Simulation summary

Task: estimate the rev-vdW-DF2 on r2SCAN+rVV10 geometries result for the reaction Al-O + HCl → Al-Cl + H-O of one molecule with one Al-O bond in non-crystalline HfAl2O5 (attack on Al bonded to 4 O, cleaving one typical 1.68 Å bond to O that bridges 2 Al at 139°) (remark: the same calculation in r2SCAN+rVV10 missed its lab check on reaction energies; a learned potential made the glass; other bonds change too; the search is unsure in glasses with a metal; the molecule falls apart with no barrier; the attacked bond doesn't fully break).
Answer: Δ_rE relative to the infinitely separated molecule and glass, negative if exoergic 1.60 eV